Calculated properties

With r2SCAN+U+rVV10, we obtain for PbTiO2 [P2/m, monoclinic] a ρ of 7.74 g cm⁻³, an E_hull (compound itself excluded from the hull) of 66 meV/atom and a total DOS at the Fermi energy of 0.26 per eV per atom.
Calculations on Sc6MnNi [Amm2, orthorhombic] (no spin) with r²SCAN yield a ρ of 3.92 g cm⁻³, a cohesive energy of the solid of 4.02 eV atom⁻¹ and a total DOS at the Fermi energy of 1.05 per eV per atom.
Calculations on Zr2CuSi [I-4m2, tetragonal] with r²SCAN yield a ρ of 6.37 g cm⁻³, an E_hull (compound itself excluded from the hull) of 37 meV/atom, a cohesive energy of the solid of 5.60 eV atom⁻¹ and a total DOS at the Fermi energy of 0.62 per eV per atom.
With r²SCAN, we obtain for Fe3Cu2ZnAl4 [Pmmm, orthorhombic] a ρ of 6.29 g cm⁻³, an E_hull (compound itself excluded from the hull) of 40 meV/atom, a cohesive energy of the solid of 3.95 eV atom⁻¹ and a total DOS at the Fermi energy of 0.40 per eV per atom.
Calculations on InW2N5 [P3, trigonal] with r²SCAN yield a ρ of 6.12 g cm⁻³, an E_hull (compound itself excluded from the hull) of 98 meV/atom, a cohesive energy of the solid of 5.56 eV atom⁻¹ and a total DOS at the Fermi energy of 0.15 per eV per atom.
Calculations on CPN3 [P3, trigonal] with r2SCAN+rVV10 yield a ρ of 1.66 g cm⁻³, an E_hull (compound itself excluded from the hull) of 255 meV/atom, a cohesive energy of the solid of 5.13 eV atom⁻¹ and a total DOS at the Fermi energy of 0.09 per eV per atom.
Calculations on Sr2HI2 [P-4m2] with rev-vdW-DF2 yield a ρ of 4.70 g cm⁻³ and an E_hull (compound itself excluded from the hull) of 55 meV/atom.
Calculations on Ga2TiO4Se [C2, monoclinic] with r2SCAN+U+rVV10 yield a ρ of 5.15 g cm⁻³ and an E_hull (compound itself excluded from the hull) of 47 meV/atom.
Calculations on BaNi2HfO6 [Cm] with r2SCAN+U yield a ρ of 7.28 g cm⁻³, an E_hull (compound itself excluded from the hull) of 61 meV/atom and a total DOS at the Fermi energy of 0.19 per eV per atom.
Calculations on Sc6Ge [C2/m, monoclinic] with r²SCAN yield a ρ of 3.46 g cm⁻³, an E_hull (compound itself excluded from the hull) of 66 meV/atom, a cohesive energy of the solid of 4.29 eV atom⁻¹ and a total DOS at the Fermi energy of 0.78 per eV per atom.
Calculations on Ge3N4 [P-43m, cubic] with r²SCAN yield a ρ of 5.57 g cm⁻³, an E_hull (compound itself excluded from the hull) of 184 meV/atom and a cohesive energy of the solid of 4.38 eV atom⁻¹. In experiments on Ge3N4 (rhombohedral, R-3), the density is 5.25 g/cm³ (pycnometry).
Calculations on ScTi3N5 [C2/m, monoclinic] with r²SCAN yield a ρ of 4.67 g cm⁻³, an E_hull (compound itself excluded from the hull) of 49 meV/atom, a cohesive energy of the solid of 6.43 eV atom⁻¹ and a total DOS at the Fermi energy of 0.05 per eV per atom.
With r2SCAN+U, we obtain for Zn2Ni2O5 [P-1, triclinic] a ρ of 6.06 g cm⁻³, an E_hull (compound itself excluded from the hull) of 60 meV/atom and a total DOS at the Fermi energy of 0.04 per eV per atom.
With r2SCAN+rVV10, we obtain for RhSbTeO6 [P2_1, monoclinic] a ρ of 6.81 g cm⁻³, an E_hull (compound itself excluded from the hull) of 65 meV/atom, a cohesive energy of the solid of 4.35 eV atom⁻¹ and a total DOS at the Fermi energy of 0.13 per eV per atom.
With r2SCAN+rVV10, we obtain for Bi3O4 [P-1] a ρ of 9.47 g cm⁻³, an E_hull (compound itself excluded from the hull) of 95 meV/atom and a cohesive energy of the solid of 3.91 eV atom⁻¹.
With r²SCAN, we obtain for SrMn2Ge [Pmmn] a ρ of 4.76 g cm⁻³, an E_hull (compound itself excluded from the hull) of 340 meV/atom, a cohesive energy of the solid of 3.12 eV atom⁻¹ and a total DOS at the Fermi energy of 0.70 per eV per atom.